Calculated properties

interstitial oxygen at the 48.9° (1 -4 0)/(-10 -2 7) asymmetric Σ51 grain boundary in bcc Mo, ML-potential energy ranking 115 of 121 (1 = lowest energy), solute loading 0.81 atoms per nm² | RPBE (remark: not checked against measurements) | energy of segregation from the most favorable bulk Mo site (negative for exothermic segregation) -0.45 eV